Calculated properties

r2SCAN run on AlPd4V (P4/mmm) (remark: metallic, and in good metals electrons carry most of the heat) finished: B/G = 2.62, v_l = 5.15 km s⁻¹, speed of sound (transverse waves) = 2.59 km s⁻¹, average speed of sound = 2.90 km s⁻¹, T_Debye = 354 K, glass limit of κ_lat = 0.97 W/(m K)
r2SCAN run on Ga5CoCa (P4/mmm) (remark: metallic, and in good metals electrons carry most of the heat) finished: B/G = 1.43, v_l = 4.92 km s⁻¹, speed of sound (transverse waves) = 2.96 km s⁻¹, average speed of sound = 3.27 km s⁻¹, T_Debye = 378 K, glass limit of κ_lat = 0.91 W/(m K)
r2SCAN run on Al2Mg3 (P4132) (remark: metallic, and in good metals electrons carry most of the heat) finished: B/G = 2.08, v_l = 6.54 km s⁻¹, speed of sound (transverse waves) = 3.54 km s⁻¹, average speed of sound = 3.95 km s⁻¹, T_Debye = 435 K, glass limit of κ_lat = 1.0 W/(m K)
r2SCAN run on LaPt2SnSi (P4/nmm) (remark: metallic, and in good metals electrons carry most of the heat) finished: B/G = 3.29, v_l = 4.10 km s⁻¹, speed of sound (transverse waves) = 1.91 km s⁻¹, average speed of sound = 2.15 km s⁻¹, T_Debye = 234 K, glass limit of κ_lat = 0.59 W/(m K)
r2SCAN run on Rh3Ir5 (P4/mmm) (remark: metallic, and in good metals electrons carry most of the heat) finished: B/G = 1.63, v_l = 5.75 km s⁻¹, speed of sound (transverse waves) = 3.34 km s⁻¹, average speed of sound = 3.70 km s⁻¹, T_Debye = 457 K, glass limit of κ_lat = 1.2 W/(m K)
r2SCAN run on Al2ZnAu2 (Pmmn) (remark: metallic, and in good metals electrons carry most of the heat) finished: B/G = 3.11, v_l = 4.12 km s⁻¹, speed of sound (transverse waves) = 1.95 km s⁻¹, average speed of sound = 2.20 km s⁻¹, T_Debye = 254 K, glass limit of κ_lat = 0.67 W/(m K)
r2SCAN run on Ir4MgSc5 (P4/mmm) (remark: metallic, and in good metals electrons carry most of the heat) finished: B/G = 2.17, v_l = 4.24 km s⁻¹, speed of sound (transverse waves) = 2.27 km s⁻¹, average speed of sound = 2.53 km s⁻¹, T_Debye = 288 K, glass limit of κ_lat = 0.71 W/(m K)
r2SCAN run on In4Zn2Y3 (C2/m) (remark: metallic, and in good metals electrons carry most of the heat) finished: B/G = 1.44, v_l = 4.44 km s⁻¹, speed of sound (transverse waves) = 2.66 km s⁻¹, average speed of sound = 2.95 km s⁻¹, T_Debye = 307 K, glass limit of κ_lat = 0.66 W/(m K)
r2SCAN run on Li5NAt2 (Immm) finished: B/G = 1.81, v_l = 2.97 km s⁻¹, speed of sound (transverse waves) = 1.68 km s⁻¹, average speed of sound = 1.86 km s⁻¹, T_Debye = 199 K, glass limit of κ_lat = 0.45 W/(m K)
r²SCAN+rVV10 run on MgLa3Sr3Te8 (R-3m) (remark: metallic, and in good metals electrons carry most of the heat) finished: B/G = 1.87, v_l = 3.66 km s⁻¹, speed of sound (transverse waves) = 2.05 km s⁻¹, average speed of sound = 2.28 km s⁻¹, T_Debye = 204 K, glass limit of κ_lat = 0.39 W/(m K)
r2SCAN run on Pb2PtO4 (Pbam) finished: B/G = 2.88, v_l = 2.80 km s⁻¹, speed of sound (transverse waves) = 1.36 km s⁻¹, average speed of sound = 1.53 km s⁻¹, T_Debye = 179 K, glass limit of κ_lat = 0.47 W/(m K)
r2SCAN run on PdRhCa (Imma) (remark: metallic, and in good metals electrons carry most of the heat) finished: B/G = 2.37, v_l = 4.96 km s⁻¹, speed of sound (transverse waves) = 2.58 km s⁻¹, average speed of sound = 2.89 km s⁻¹, T_Debye = 327 K, glass limit of κ_lat = 0.82 W/(m K)
r²SCAN+rVV10 run on C7H2Ag2O6 (C2/c) finished: B/G = 2.98, v_l = 4.14 km s⁻¹, speed of sound (transverse waves) = 1.99 km s⁻¹, average speed of sound = 2.24 km s⁻¹, T_Debye = 305 K, glass limit of κ_lat = 0.95 W/(m K)
r²SCAN+rVV10 run on Bi5Sn2In5 (C2/m) (remark: metallic, and in good metals electrons carry most of the heat) finished: B/G = 7.30, v_l = 2.48 km s⁻¹, speed of sound (transverse waves) = 0.84 km s⁻¹, average speed of sound = 0.96 km s⁻¹, T_Debye = 93 K, glass limit of κ_lat = 0.25 W/(m K)
r2SCAN run on Ho5Au2Sb (I4/mcm) (remark: metallic, and in good metals electrons carry most of the heat) finished: B/G = 2.53, v_l = 3.20 km s⁻¹, speed of sound (transverse waves) = 1.63 km s⁻¹, average speed of sound = 1.83 km s⁻¹, T_Debye = 184 K, glass limit of κ_lat = 0.41 W/(m K)
r2SCAN run on CrVB4 (Immm) (remark: metallic, and in good metals electrons carry most of the heat) finished: B/G = 1.11, v_l = 10.0 km s⁻¹, speed of sound (transverse waves) = 6.40 km s⁻¹, average speed of sound = 7.03 km s⁻¹, T_Debye = 1052 K, glass limit of κ_lat = 3.2 W/(m K)
r2SCAN run on Zr32C31 (Pm-3m) (remark: metallic, and in good metals electrons carry most of the heat) finished: B/G = 1.33, v_l = 8.29 km s⁻¹, speed of sound (transverse waves) = 5.08 km s⁻¹, average speed of sound = 5.61 km s⁻¹, T_Debye = 705 K, glass limit of κ_lat = 1.8 W/(m K)
r2SCAN run on CoSF (P2/m) finished: B/G = 1.87, v_l = 6.03 km s⁻¹, speed of sound (transverse waves) = 3.37 km s⁻¹, average speed of sound = 3.75 km s⁻¹, T_Debye = 470 K, glass limit of κ_lat = 1.3 W/(m K)
r2SCAN run on W2ZnLa2Ba2O12 (R-3) finished: B/G = 2.14, v_l = 4.93 km s⁻¹, speed of sound (transverse waves) = 2.64 km s⁻¹, average speed of sound = 2.95 km s⁻¹, T_Debye = 369 K, glass limit of κ_lat = 1.0 W/(m K)
r²SCAN+rVV10 run on PdSr3 (Cmcm) (remark: metallic, and in good metals electrons carry most of the heat) finished: B/G = 1.86, v_l = 2.93 km s⁻¹, speed of sound (transverse waves) = 1.64 km s⁻¹, average speed of sound = 1.82 km s⁻¹, T_Debye = 160 K, glass limit of κ_lat = 0.30 W/(m K)
r2SCAN run on MnSrGe (P4/nmm) finished: B/G = 1.31, v_l = 4.37 km s⁻¹, speed of sound (transverse waves) = 2.69 km s⁻¹, average speed of sound = 2.97 km s⁻¹, T_Debye = 306 K, glass limit of κ_lat = 0.65 W/(m K)
r2SCAN run on Al3GaPd2Sc2 (Cm) (remark: metallic, and in good metals electrons carry most of the heat) finished: B/G = 1.97, v_l = 5.90 km s⁻¹, speed of sound (transverse waves) = 3.25 km s⁻¹, average speed of sound = 3.62 km s⁻¹, T_Debye = 418 K, glass limit of κ_lat = 1.0 W/(m K)
r2SCAN run on Mg11Cu2O13 (C2/m) finished: B/G = 1.38, v_l = 8.77 km s⁻¹, speed of sound (transverse waves) = 5.32 km s⁻¹, average speed of sound = 5.88 km s⁻¹, T_Debye = 831 K, glass limit of κ_lat = 2.4 W/(m K)
r2SCAN run on IrRuYGe2 (I-4m2) (remark: metallic, and in good metals electrons carry most of the heat) finished: B/G = 1.94, v_l = 5.16 km s⁻¹, speed of sound (transverse waves) = 2.85 km s⁻¹, average speed of sound = 3.18 km s⁻¹, T_Debye = 364 K, glass limit of κ_lat = 0.89 W/(m K)
r²SCAN+rVV10 run on Sn3BaS6 (P21/m) finished: B/G = 1.99, v_l = 4.27 km s⁻¹, speed of sound (transverse waves) = 2.34 km s⁻¹, average speed of sound = 2.61 km s⁻¹, T_Debye = 268 K, glass limit of κ_lat = 0.59 W/(m K)
r2SCAN run on Ag2Mg7 (P-3m1) (remark: metallic, and in good metals electrons carry most of the heat) finished: B/G = 2.30, v_l = 4.70 km s⁻¹, speed of sound (transverse waves) = 2.46 km s⁻¹, average speed of sound = 2.76 km s⁻¹, T_Debye = 301 K, glass limit of κ_lat = 0.72 W/(m K)
r2SCAN run on Na3AgIn2 (Fd-3m) (remark: metallic, and in good metals electrons carry most of the heat) finished: B/G = 1.88, v_l = 3.15 km s⁻¹, speed of sound (transverse waves) = 1.75 km s⁻¹, average speed of sound = 1.95 km s⁻¹, T_Debye = 195 K, glass limit of κ_lat = 0.42 W/(m K)
r²SCAN+rVV10 run on BaB2Se4 (Cc) finished: B/G = 1.84, v_l = 3.41 km s⁻¹, speed of sound (transverse waves) = 1.92 km s⁻¹, average speed of sound = 2.13 km s⁻¹, T_Debye = 220 K, glass limit of κ_lat = 0.48 W/(m K)
r2SCAN run on Zn2Au3Mn (P4/mmm) (remark: metallic, and in good metals electrons carry most of the heat) finished: B/G = 5.19, v_l = 3.48 km s⁻¹, speed of sound (transverse waves) = 1.36 km s⁻¹, average speed of sound = 1.54 km s⁻¹, T_Debye = 183 K, glass limit of κ_lat = 0.54 W/(m K)
r2SCAN run on In5AgO8 (F-43m) finished: B/G = 4.16, v_l = 5.20 km s⁻¹, speed of sound (transverse waves) = 2.22 km s⁻¹, average speed of sound = 2.51 km s⁻¹, T_Debye = 311 K, glass limit of κ_lat = 0.93 W/(m K)
r2SCAN run on Nd2Tl (P63/mmc) (remark: metallic, and in good metals electrons carry most of the heat) finished: B/G = 2.37, v_l = 2.98 km s⁻¹, speed of sound (transverse waves) = 1.55 km s⁻¹, average speed of sound = 1.73 km s⁻¹, T_Debye = 164 K, glass limit of κ_lat = 0.34 W/(m K)
r2SCAN run on Zr2Te (Pnma) (remark: metallic, and in good metals electrons carry most of the heat) finished: B/G = 2.09, v_l = 4.93 km s⁻¹, speed of sound (transverse waves) = 2.67 km s⁻¹, average speed of sound = 2.98 km s⁻¹, T_Debye = 311 K, glass limit of κ_lat = 0.71 W/(m K)